{"formula": "interstitial H near the interface of Al2O3 on Al0.25Ga0.75N(0001)", "case": "5.0 Å into the Al0.25Ga0.75N from interface 2, the N face, (000-1), of Al0.25Ga0.75N against Al2O3, bonded to 1 N at charge +1, bonded to 2 Al + 1 Ga at charge -1", "xc": "TASK", "remark": "one site in one model; the same calculation in HSE06 missed its lab check", "effective correlation energy U (charge 0) [eV]": -2.63}
{"formula": "a shorted capacitor of polar (Pca21) Hf0.5Zr0.5O2 (001) between W(110) electrodes", "case": "8 cation planes thick, ordered alloy, bcc W strained to fit the film, abrupt single-domain model, polarization counted from cubic fluorite, with Zr in place of all the outermost cations at its top interface, at the bottom electrode", "xc": "RPBE on r2SCAN+rVV10 geometries", "remark": "the same calculation in r2SCAN+rVV10 missed its lab check; includes any change in the interface's bonding", "change in the electron barrier on polarization switching (pointing away from the electrode minus toward it) [eV]": -0.45}
{"formula": "amorphous SiO2 with 4.1 OH/nm²", "case": "band of the Si-O stretch of OH bonded to Hf and Si (one mode per cell) at the reacting site before the step O-H* + O-HfBr3* → (O)2HfBr2* + HBr (earlier: HfBr4 binds at O-H and loses Br as HBr), computational cell 1.5 nm² in area", "xc": "PBEsol", "remark": "one small patch, and a learned potential made the glass", "mean length of the stretching bonds [Å]": 1.688}
{"formula": "monoclinic HfO2", "sg": "P21/c", "case": "Si on Hf's site next to Zr on Hf's site, charge +1, spin 1/2, about C1 symmetry, nucleus: Zr with 7 O at 2.01 to 2.52 Å, part of the defect, 4.1 Å from the atom with the most spin", "xc": "r2SCAN on HSE06 geometries", "remark": "the isotropic part lacks core polarization; in a test radical the isotropic part was over 25% off the all-electron value", "axial ⁹¹Zr hyperfine coupling b (A∥ = a + 2b) [MHz]": -0.63}
{"formula": "first intermediate species in the splitting of the Ge–O linkage of Ge(OGeH3)2(OH)–OGeH3 (a molecular cluster model of GeO2) by H3PO4 attack in water", "case": "3 further explicit waters, etchant at 1 mol/L, associative path; at this point: adduct", "xc": "B3LYP-D4/C-PCM", "Ge-O distance (bond to the leaving group) [Å]": 1.818}
{"formula": "amorphous In-Ga-Zn oxide (In:Ga:Zn = 5:1:6)", "case": "Zn atom (bonded to 4 O; 3.65 Å from the defect) at an O vacancy holding one H (charge -1; as H on metal; the missing O was bonded to 2 In and 1 Ga; nearest metals Ga at 1.6 Å, In at 1.7 Å, In at 2.4 Å, Zn at 3.3 Å and Zn at 3.7 Å)", "xc": "LAK on r2SCAN geometries", "remark": "such values missed their lab check; a learned potential made the glass; it may ionize in a larger cell; metals trap two of the electrons, and in HSE06 such forms are almost never as stable as charge +1", "quadrupole coupling C_Q of ⁶⁷Zn [MHz]": 18.7}
{"formula": "wurtzite AlN", "sg": "P63mc", "case": "N_i center, charge -3, Cs symmetry, atom: the defect's N, with 5 Al as neighbours", "xc": "r2SCAN", "on-site force constant (stiffest axis, with all other atoms held) [eV/Å²]": 33.7, "on-site force constant (middle axis, with all other atoms held) [eV/Å²]": 19.1, "on-site force constant (softest axis, with all other atoms held) [eV/Å²]": 17.3}
{"formula": "TiN(111) with a full NH adlayer extending the nitrogen sublattice", "case": "O atom (in HO2; bonded to O, and to Ti of the surface) of reacted O3 (split into HO2 (with H from the slab, on Ti) and O (on Ti)), 1.08 nm⁻² coverage", "xc": "r2SCAN on r2SCAN+rVV10 geometries", "remark": "an idealized termination; other products may be lower", "Bader charge of O (ground state) [e]": -0.54, "Bader charge of O (with the core hole, counting its charge) [e]": -0.37, "adsorbate's gain of Bader electrons with the core hole (which overstates the charge transfer)": 0.72}
{"formula": "gas-phase dissociation SiCl3(hfac)⁻ → SiCl3⁻ + hfac", "case": "hfac: hexafluoroacetylacetonato", "xc": "ωB97M-V//ωB97X-D3(BJ)", "remark": "not checked against measurements", "dissociation energy at 0 K [eV]": 4.09}
{"formula": "c-In2O3", "case": "Re_In center, 6-fold O-coordinated In site, mean distance 2.18 Å, total magnetic moment 2 μB for q = +2 and 3 μB for q = +1, metastable configuration for q = +2", "xc": "DD-r2SCAN", "mass-weighted displacement ΔQ between the charge states (+2/+1) [amu^½ Å]": 1.69, "largest displacement of an atom between the charge states (+2/+1) [Å]": 0.13}
{"formula": "a single Ti adatom on Ru(0001) under 1.5% of biaxial tension", "xc": "transition-state theory on RPBE with r2SCAN+rVV10's prefactor", "remark": "not checked against measurements", "rate per path of hopping in the easiest direction (25 °C) [s⁻¹]": 4.4e+06, "rate per path of hopping in the easiest direction (100 °C) [s⁻¹]": 7e+07, "rate per path of hopping in the easiest direction (250 °C) [s⁻¹]": 1.6e+09, "rate per path of hopping in the easiest direction (400 °C) [s⁻¹]": 9.4e+09}
{"formula": "Ta2N", "sg": "P-3m1", "case": "randomly placed F atoms on N sites, 12.1 per 100 lattice sites, or 36% of the N sites, atoms at rest, averaged over directions", "xc": "PBEsol + Kubo-Greenwood", "remark": "the lattice partly rebuilt itself on relaxing; a cell changed shape, which a film might not allow", "residual resistivity [μΩ cm]": 173, "residual resistivity per defect concentration [μΩ cm per % of sites]": 14}
{"formula": "amorphous In-Ga oxide (In:Ga = 1:2)", "case": "O atom (neighbours Ga at 1.85 Å (which has 4 O), Ga at 1.92 Å (4 O), In at 2.11 Å (5 O); 2.26 Å from the defect) at an O vacancy (charge +2; the missing O was bonded to 1 In and 2 Ga; nearest metals Ga at 2.0 Å, Ga at 2.3 Å, In at 2.5 Å, Ga at 2.9 Å and Ga at 3.1 Å)", "xc": "r2SCAN ΔSCF", "remark": "not checked against measurements; a learned potential made the glass; without the cell's charged background, about 0.2 eV higher per unit of positive charge", "core-level O 1s binding-energy shift (relative to its element's mean in the defect-free film) [eV]": 0.45}
{"formula": "amorphous In-Zn mixed oxide with a molar In-to-Zn ratio of 1:5", "case": "O atom (neighbours Zn at 1.96 Å (which has 4 O), In at 2.09 Å (5 O), Zn at 2.12 Å (5 O), In at 2.19 Å (4 O); 3.59 Å from the defect) at an O vacancy holding one H (charge 0; as H on metal; the missing O was bonded to 3 In; nearest metals In at 2.1 Å, In at 2.2 Å, In at 2.8 Å, In at 3.5 Å and Zn at 3.6 Å)", "xc": "LAK on r2SCAN geometries", "remark": "a learned potential made the glass; it may ionize in a larger cell; this form is never the stable one in HSE06", "net s spin on the atom (in its PAW sphere) [electrons]": 0.005, "net p spin on the atom (in its PAW sphere) [electrons]": 0.052}
{"formula": "dissociation of HCO* into CO* and H* on the Si-terminated HfSi(210) surface (lattice parameters b < c < a)", "xc": "optB88-vdW//rev-vdW-DF2", "remark": "not checked against measurements", "reaction energy (each species adsorbed separately) [eV]": 0.22}
{"formula": "silicon–carbon bond rupture by HF together with a second HF in water for the Si(OSiH3)2(OH)–CH3 cluster representing a low-k organosilicate", "case": "3 more waters included explicitly, 1 mol dm⁻³ etchant with its components already associated, proceeds associatively", "xc": "ωB97M-V/SMD//B3LYP-D4", "remark": "this method missed its lab check; the change with temperature is unreliable", "Gibbs energy barrier at 80 °C (largest rise from the reactants or any minimum reached first) [kJ/mol]": 187.9, "log10 of the Eyring rate per bond in s⁻¹ (80 °C, 1 mol/L of preassociated etchant)": -14.9}
{"formula": "gaseous HfOI", "case": "name: iodooxohafnium", "xc": "binary-encounter-Bethe (BEB) theory on G0W0 levels//ωB97X-D3(BJ)", "remark": "not checked against measurements", "total electron-impact ionization cross section at 8 eV [Å²]": 0.0477, "total electron-impact ionization cross section at 10 eV [Å²]": 0.411, "total electron-impact ionization cross section at 12 eV [Å²]": 1.60, "total electron-impact ionization cross section at 15 eV [Å²]": 3.97, "total electron-impact ionization cross section at 20 eV [Å²]": 6.87, "total electron-impact ionization cross section at 30 eV [Å²]": 10.1}
{"formula": "borosilicate glass with a 4:15 molar ratio of boron to silicon (model composition Si30B8O72)", "case": "one H2O molecule, at one cell's bottleneck, in a ring of 8 Si, 2 B and 10 O atoms, centred 2.21 Å from the nearest atom of the undisturbed glass, closest contact H to O 1.86 Å", "xc": "transition-state theory on r2SCAN+rVV10", "remark": "not checked against measurements; the glass is a bond-switching model; may hold only below about 10^5 Pa; a lower path may be missing; uncertain by an order of magnitude or more; a real film may be far more permeable", "log10 of the permeability in mol/(m s Pa) (that cell's, dilute gas, 25 °C)": -23.9}
{"formula": "polar Pca2₁ phase of ZrO2 with 6.25 cat.% La and compensating vacancies on 1.56% of O sites", "case": "(111) film, -3% biaxial strain, Zr30La2O63 SQS cell, homogeneous polarization switching via the tetragonal phase", "xc": "r2SCAN+rVV10", "remark": "not checked against measurements; the tetragonal structure is distorted; the reversed state isn't stable", "barrier to reach the tetragonal phase [meV per formula unit]": 6.0}
{"formula": "tetragonal SrTiO3(001) exposing a bare TiO2 surface plane", "case": "etch step CH2F2(g) → CH2F (on 1 O and 1 Ti) + F (on 1 Ti) (CH2F2 breaking its C-F bond), periodic surface cell, 1.21 nm² in area", "xc": "HSE06-D3(BJ)//r2SCAN+rVV10", "remark": "not checked against measurements", "activation barrier (from the adsorbed state) [eV]": 1.49, "transition-state energy (relative to the separated reactants) [eV]": 0.92, "reverse barrier [eV]": 3.16, "overall barrier (largest rise from any state to a later one) [eV]": 1.49}
{"formula": "reaction Co(CH3CH(CH3)NCHCNCH(CH3)CH3)* → Co* + CH3CH(CH3)NCHCNCH(CH3)CH3* on Co/Si-terminated CoSi(100) precovered with 12.8 Si per nm²", "case": "slab area 1.56 × 10⁻¹⁴ cm² per cell", "xc": "RPBE//rev-vdW-DF2", "remark": "the surface itself rearranges; the path may rise further; only an estimate, as no saddle converged", "activation barrier from the adsorbed reactant [eV]": 1.47}
{"formula": "ZrN", "sg": "Fm-3m", "case": "cleavage on the (111) plane, cut between atomic planes 1.32 Å apart, with N outermost on one side and Zr on the other", "xc": "r2SCAN", "remark": "not checked against measurements; r2SCAN probably overstates the clean faces' magnetism", "relaxed work of separation (both faces together, in the 1×1 cell) [J/m²]": 5.67, "rigid work of separation (both faces together, unrelaxed) [J/m²]": 9.43, "peak traction (in rigid separation) [GPa]": 54.7, "opening at the peak traction [Å]": 0.75, "rigid work of separation per broken bond [eV]": 1.79}
{"formula": "Mn impurity in a Σ13 [001](510) symmetric tilt boundary of BCC Mo", "case": "segregant areal density 1.32 nm^-2", "xc": "PBEsol", "remark": "the same calculation in r2SCAN missed its lab check", "segregation energy from its most stable site in bulk Mo (negative if bound) (most stable site) [eV]": -0.71}
{"formula": "polar orthorhombic (Pca21) Hf0.5Zr0.5O2 with Lu on 6.25% of the cation sites and compensating vacancies on 1.56% of the O sites", "case": "clamped to the polar phase's (111) plane at +2% biaxial strain, in its own lowest orientation, one quasi-random Hf15Zr15Lu2O63 cell", "xc": "PBEsol", "remark": "not checked against measurements", "shortest edge of the pseudocubic cell [Å]": 5.086, "middle edge of the pseudocubic cell [Å]": 5.114, "longest edge of the pseudocubic cell [Å]": 5.288}